DFT results

Compound; Symmetry; System; Theory; Remark; Result
F atom transfer from adsorbed SiHF2 to the Si-terminated NbSi2(10-12) surface, leaving SiHF*; -; -; harmonic transition-state theory on r2SCAN+rVV10//rev-vdW-DF2; "the same calculation in rev-vdW-DF2 missed its lab check on barriers; the surface itself rearranges"; log10 of the backward rate constant in s⁻¹ (300 °C, per site at unit coverages) 8.4
first transition state in the aqueous oxidation of the Si-C bond of SiF3-CH3 (a cluster model of a low-k organosilicate) by H2SO5; -; "3 further explicit waters, etchant at 1 mol/L, its parts already together, multistep oxidation; at this point: Si-O forms and H transfer"; ωB97M-V/SMD//B3LYP-D4; -; "Si-C Wiberg bond order (bond to the leaving group) 0.79; intrinsic atomic orbital charge on the central Si 1.93 e; intrinsic atomic orbital charge on the leaving C -0.94 e; Si-O Wiberg bond order (forming bond) 0.37"
gaseous MoH(O)(BH2O)Cl2; -; -; ωB97X-D3(BJ); -; dipole moment 1.39 D
amorphous Ga2O3; -; "O atom (bonded to 3 Ga; 3.80 Å from the defect) at an O vacancy (charge 0; the missing O was bonded to 3 Ga; nearest metals Ga at 1.2 Å, Ga at 1.9 Å, Ga at 2.5 Å, Ga at 3.3 Å and Ga at 3.4 Å)"; LAK on r2SCAN geometries; "such values missed their lab check; a learned potential made the glass; includes a lasting rearrangement of the glass"; quadrupole coupling C_Q of ¹⁷O 3.37 MHz
tetragonal YPd2Si2; I4/mmm, No. 139; (101) single crystal, in-plane transport perpendicular to [010], fully diffuse surface scattering (p = 0); r2SCAN + a Boltzmann size-effect model; "not checked against measurements; its bulk resistivity comes from a calculation that missed its lab check"; "thin-film resistivity at 295 K (5 nm thick) 17.8 μΩ cm; thin-film resistivity at 295 K (10 nm thick) 14.0 μΩ cm; thin-film resistivity at 295 K (20 nm thick) 12.1 μΩ cm"
reaction Al(Me-amd)(CH3)* → Al(Me-amd)* + CH3* on Rh(111); -; Me-amd: N,N'-dimethylacetamidinate; optB88-vdW//rev-vdW-DF2; this method puts whole depositions too far uphill; reaction energy (each species adsorbed separately) 0.44 eV
single Na atom on freestanding 1H-WSe2 monolayer with two adjacent Se column vacancies (four Se atoms missing); -; -; r2SCAN+rVV10; "not checked against measurements; leaving the opening costs more"; barrier to pass through the sheet from where it lands 1.31 eV
bare Ru(0001); -; "HfCl4 adsorbed on a full inhibitor layer of thiophene (bound by thiophene → C4H4S*; 2.5 per nm²), 1.57 nm² cell"; rev-vdW-DF2//r2SCAN+rVV10; not checked against measurements; molecular adsorption energy (negative if bound) -0.83 eV